First-principles data

| Compound | Space group | System | Functional | Remark | Result |
|---|---|---|---|---|---|
| orthorhombic MgScAg$_2$F$_7$ | No. 44 | point defect Cl$_{\mathrm{F}}$ (site 1 of 6), 1/28 substitution | HSE06 hybrid DFT | - | cell length a 7.719 Å; lattice parameter b 10.49 Å; c-axis lattice parameter 7.858 Å; average nearest-neighbor distance at the 2-coordinate dopant site 2.624 Å; lattice volume change on a per-atom basis 2.128 % |
| MgBi4O8 | P-1 | N substituting for O (next to 3 Bi), 1 in 16 | r2SCAN meta-GGA | - | cell length a 6.263 Å; lattice parameter b 6.325 Å; c-axis lattice parameter 6.390 Å; average nearest-neighbor distance at the 3-coordinate dopant site 2.189 Å; lattice volume change on a per-atom basis -0.677 % |
| Ba6O5F | C2/m | Cl substituting for O (site 3 of 3), 1 in 15 | r2SCAN meta-GGA | - | cell length a 6.833 Å; lattice parameter b 11.82 Å; c-axis lattice parameter 6.847 Å; average nearest-neighbor distance at the 6-coordinate dopant site 2.998 Å; lattice volume change on a per-atom basis 2.388 % |
| Ga8P5Sb3 | Pm | - | r2SCAN meta-GGA | - | cell length a 6.614 Å; lattice parameter b 4.019 Å; c-axis lattice parameter 13.95 Å |
| Y2CoAl | P4/mmm | Si substituting for Al, 1 in 8 | DFT (PBEsol) | - | cell length a 3.390 Å; c-axis lattice parameter 7.089 Å; average nearest-neighbor distance at the 14-coordinate dopant site 3.239 Å; lattice volume change on a per-atom basis -0.681 % |
| B2 PdAl | - | point defect Sn$_{\mathrm{Pd}}$, 1/16 substitution | r2SCAN meta-GGA | - | cell length a 3.075 Å; average nearest-neighbor distance at the 8-coordinate dopant site 2.807 Å; lattice volume change on a per-atom basis 2.294 % |
| rhombohedral Ti$_6$Al$_7$ | No. 166 | point defect Ga$_{\mathrm{Al}}$ (6-fold site), 1/28 substitution | r2SCAN meta-GGA | - | cell length a 5.133 Å; c-axis lattice parameter 27.37 Å; average nearest-neighbor distance at the 6-coordinate dopant site 2.606 Å; lattice volume change on a per-atom basis -0.132 % |
| tetragonal TiFeO$_4$ | No. 119 | point defect Co$_{\mathrm{Fe}}$, 1/5 substitution | r2SCAN meta-GGA | - | cell length a 3.762 Å; c-axis lattice parameter 9.210 Å; average nearest-neighbor distance at the 6-coordinate dopant site 1.883 Å; lattice volume change on a per-atom basis -1.276 % |
| monoclinic Ag$_6$Zn$_6$Sn | No. 12 | point defect Mg$_{\mathrm{Zn}}$ (site 1 of 2), 1/12 substitution | r2SCAN meta-GGA | doubtful: a label or description may not fit the structure that was computed | cell length a 10.68 Å |
| triclinic Sn$_2$GeSi$_{11}$ | No. 1 | - | r2SCAN meta-GGA | - | cell length a 3.937 Å; lattice parameter b 8.871 Å; c-axis lattice parameter 9.727 Å |
| 4Hb-tantalum disulfide | - | point defect I$_{\mathrm{S}}$ (site 1 of 2), 1/24 substitution | r2SCAN+D3(BJ) | - | cell length a 3.356 Å; c-axis lattice parameter 24.15 Å; average nearest-neighbor distance at the 3-coordinate dopant site 2.920 Å; lattice volume change on a per-atom basis 2.601 % |
| Sr2Ta2O7 | Cmcm | Sc substituting for Sr (6-fold site), 12.5% Sc | r2SCAN meta-GGA | - | cell length a 3.942 Å; lattice parameter b 27.00 Å; c-axis lattice parameter 5.609 Å; average nearest-neighbor distance at the 6-coordinate dopant site 2.177 Å; lattice volume change on a per-atom basis -3.164 % |
| trigonal ordered Sr$_{0.5}$Ca$_{0.5}$CuP | No. 164 | - | r2SCAN meta-GGA | - | cell length a 4.058 Å; c-axis lattice parameter 8.191 Å |
| rhombohedral Na$_3$SmBr$_6$ | No. 148 | point defect I$_{\mathrm{Br}}$, 16.7% I doping | DFT (PBEsol) | - | cell length a 7.431 Å; c-axis lattice parameter 20.49 Å; average nearest-neighbor distance at the 4-coordinate dopant site 3.181 Å; lattice volume change on a per-atom basis 3.470 % |
| orthorhombic copper metasilicate (CuSiO$_3$) | No. 51 | point defect Bi$_{\mathrm{Si}}$, 1/6 substitution | r2SCAN+rVV10 | not the ground state | cell length a 8.340 Å; lattice parameter b 2.926 Å; c-axis lattice parameter 4.762 Å; average nearest-neighbor distance at the 4-coordinate dopant site 2.079 Å; lattice volume change on a per-atom basis 3.722 % |
| Ti3AlC | R-3m | Ni substituting for Al, 1 in 7 | r2SCAN meta-GGA | - | cell length a 5.881 Å; c-axis lattice parameter 7.195 Å; average nearest-neighbor distance at the 12-coordinate dopant site 2.899 Å; lattice volume change on a per-atom basis -0.703 % |
| ordered HfS$_{1.6}$Se$_{0.4}$ | - | isolated sheet | r2SCAN meta-GGA | - | cell length a 3.677 Å; lattice parameter b 15.99 Å; separation of the outermost nuclei along the surface normal 3.371 Å |
| GaNbO4 | C2/m | Zn substituting for Ga, 25% Zn | HSE06 hybrid DFT | - | cell length a 12.65 Å; lattice parameter b 3.783 Å; c-axis lattice parameter 6.657 Å; average nearest-neighbor distance at the 6-coordinate dopant site 2.131 Å; lattice volume change on a per-atom basis 1.956 % |
| monoclinic CuAsF$_5$ | No. 15 | - | r2SCAN+D3(BJ) | not the ground state | cell length a 6.803 Å; lattice parameter b 7.783 Å; c-axis lattice parameter 7.116 Å |
| CdI2-type silicon disulfide | - | point defect Nb$_{\mathrm{Si}}$, 4.17% Nb doping | r2SCAN+D3(BJ) | - | cell length a 3.290 Å; c-axis lattice parameter 5.850 Å; average nearest-neighbor distance at the 6-coordinate dopant site 2.446 Å; lattice volume change on a per-atom basis 0.924 % |
| cubic Zr$_7$Te | No. 225 | point defect P$_{\mathrm{Te}}$, 1/4 substitution | r2SCAN meta-GGA | - | cell length a 8.930 Å; average nearest-neighbor distance at the 12-coordinate dopant site 3.074 Å; lattice volume change on a per-atom basis -1.524 % |
| CdIn2GeAs4 | I-42m | Sn substituting for Ge, 1 in 4 | r2SCAN meta-GGA | - | cell length a 6.076 Å; c-axis lattice parameter 11.82 Å; average nearest-neighbor distance at the 4-coordinate dopant site 2.603 Å; lattice volume change on a per-atom basis 1.457 % |
| tetragonal In$_2$GaAsSb$_2$ | No. 119 | point defect Al$_{\mathrm{In}}$, 1/10 substitution | r2SCAN meta-GGA | - | cell length a 4.405 Å; c-axis lattice parameter 18.83 Å; average nearest-neighbor distance at the 4-coordinate dopant site 2.591 Å; lattice volume change on a per-atom basis -1.359 % |
| trigonal Nb$_4$W$_3$Mo$_2$ | No. 164 | - | r2SCAN meta-GGA | - | cell length a 4.540 Å; c-axis lattice parameter 8.401 Å; density 12.35 g/cc; average nearest-neighbor distance 2.741 Å; min. internuclear distance 2.702 Å |
| Ti$_2$ZrMoSe$_8$ | - | point defect Sb$_{\mathrm{Se}}$ (next to 1 Mo and 2 Ti) in a sheet, 1/16 substitution | r2SCAN meta-GGA | - | cell length a 6.210 Å; lattice parameter b 7.232 Å; separation of the outermost nuclei along the surface normal 3.586 Å; average nearest-neighbor distance at the 3-coordinate dopant site 2.885 Å; areal strain based on area per atom 0.194 % |
| Ca2LaNbO6 | Pc | - | r2SCAN meta-GGA | - | cell length a 5.658 Å; lattice parameter b 5.903 Å; c-axis lattice parameter 9.924 Å |
| orthorhombic ordered Mg$_{0.4}$Cd$_{0.6}$S$_{0.8}$Se$_{0.2}$ | No. 44 | - | HSE06 hybrid DFT | - | cell length a 4.142 Å; lattice parameter b 4.148 Å; c-axis lattice parameter 29.12 Å |
| LaPSe | Pnma | - | r2SCAN meta-GGA | - | cell length a 7.651 Å; lattice parameter b 3.906 Å; c-axis lattice parameter 9.787 Å |
| ilmenite-type ZnSiO3 | R-3 | Ge substituting for Si, 7.14% Ge | HSE06 hybrid DFT | - | cell length a 4.758 Å; c-axis lattice parameter 13.83 Å; average nearest-neighbor distance at the 6-coordinate dopant site 1.886 Å; lattice volume change on a per-atom basis 0.716 % |
| tetragonal Pt$_2$CuAl | No. 139 | point defect Ga$_{\mathrm{Al}}$, 1/8 substitution | r2SCAN meta-GGA | - | cell length a 4.004 Å; c-axis lattice parameter 6.874 Å; average nearest-neighbor distance at the 12-coordinate dopant site 2.711 Å; lattice volume change on a per-atom basis 0.154 % |
| sillimanite (Al$_2$SiO$_5$) | No. 62 | point defect Li$_{\mathrm{Al}}$ (4-fold site), 1/8 substitution | HSE06 hybrid DFT | - | cell length a 7.711 Å; lattice parameter b 5.791 Å; c-axis lattice parameter 7.502 Å; average nearest-neighbor distance at the 4-coordinate dopant site 1.852 Å; lattice volume change on a per-atom basis 0.773 % |
| CdZn7S8 | Pm | Cl substituting for S (site 6 of 8), 1 in 16 | r2SCAN meta-GGA | - | cell length a 6.682 Å; lattice parameter b 3.856 Å; c-axis lattice parameter 12.81 Å; average nearest-neighbor distance at the 4-coordinate dopant site 2.557 Å; lattice volume change on a per-atom basis 1.763 % |